Computed values

crystal & theory & remark & result \\
\hline
GaRu/ZrO₂ interface & r2SCAN & a learned potential made the glass; this method failed a lab check: effective work function on HfO₂ & effective work function 4.05 eV \\
cubic BeS (110)/orthorhombic Ag₂BaSnS₄ (001) heterojunction & r2SCAN+rVV10 with HSE06 band edges & - & VBM of BeS relative to Ag₂BaSnS₄ -1.53 eV; CBM of BeS relative to Ag₂BaSnS₄ 1.23 eV \\
I41md NbP(101) on Fm-3m Au(111) & r2SCAN+rVV10 & - & work of separation 2.43 J/m²; shortest interfacial contact distance 2.36 angstrom; work function of NbP minus that of Au -0.868 eV \\
film of tetragonal SrO₂ (001) on cubic FeS₂ (100) & r2SCAN+rVV10 & - & work of separation 0.386 J/m²; shortest interfacial contact distance 2.80 angstrom; interfacial dipole -0.0791 eV \\